compound & case & functional & remark & result \\
\hline
one He atom on free-standing pristine monolayer 1T-HfS2 & at the transition state for passing through & HSE06-D3(BJ) on r2SCAN+rVV10 geometries & bonds of the sheet break open & theoretical zone-center energy gap in a periodic sheet of 48 atoms 2.23 eV \\
a vacancy of O at the 180° domain wall on (010) in polar orthorhombic (Pca21) Hf0.5Zr0.5O2 & with the tetragonal pattern kept and the polar layers in register, cations ordered in planes that alternate along c, charge +1, defect at (0.25, 0.75, 0.25) of the non-polar parent's cell, 3-fold O site, one defect per 53 Å² of wall, wall moving with oxygen staying in its cation tetrahedron & HSE06 on r2SCAN+rVV10 geometries & not checked against measurements & intrinsic domain-wall motion barrier (no defect) for the same wall area 0.145 eV \\
rhombohedral indium monoselenide & Sb$_{\mathrm{Se}}$ center, on the 3a site with 3 In neighbours at a mean 2.65 Å, with the pure elements as reservoirs & r2SCAN+rVV10 with HSE06 band edges & not checked against measurements & ΔH$_{f}$ (E$_{F}$ = E$_{VBM}$ + E$_{g}$/2) 1.84 eV; stable charge state q at midgap E$_{F}$ -1 e \\
clean W(110) surface & inhibitor layer of pentanenitrile (bound by BuCN → C5H8N* + ½ H2), 1.48 nm² cell & rev-vdW-DF2//r2SCAN+rVV10 & r2SCAN+rVV10 missed its lab check on layers' densities and losses & full-layer coverage, until sites run out or further molecules gain over 2.0 eV less than the first 2.7 molecules per nm² \\